First-principles data

rev-vdW-DF2 gives cubic ScTaAl₄ (F4̄3m, cubic) a density of states within about 0.2 eV of the Fermi energy of 0.274 states/eV per atom. revTPSS predicts that Ti3MoSi2 (P-3m1) (remark: doubtful: it includes the strain energy of another functional's geometry) has a ΔE_f of -0.7 eV/atom. AM05 predicts that Cr2Ni (Fd-3m) has a ΔE_f of 0.3 eV/atom. GGA-PBEsol predicts that trigonal RbLiHfF₆ (P312, trigonal) (remark: without LO-TO splitting) has a highest Γ-point phonon frequency of 578 cm-1.